Simulation summary

A defect pair of a vacancy and Sb on a lattice site (VGe–SbGe) in Ge (at the measured lattice, charge 0, spin 1/2, about Cs symmetry, nucleus: Ge with 4 Ge at 2.45 to 2.47 Å, 4.09 Å from the atom with the most spin) was studied in DD-PBE0 on HSE06 geometries (remark: the isotropic part lacks core polarization), where its a_iso(⁷³Ge) equals -14.2 MHz and its b(⁷³Ge) (hyperfine tensor with A∥ = a + 2b) equals -1.87 MHz.